According to DFT-r2SCAN, Al8 Ni1 Sc2(1 0 0) (P4/mmm) (spin-unpolarized) has a surface formation energy of 1.54 J/m².
At the r²SCAN+U+rVV10 level, Ca1 Fe1 O2(1 0 1) (P4̄2₁m) shows a surface formation energy of 1.15 J/m².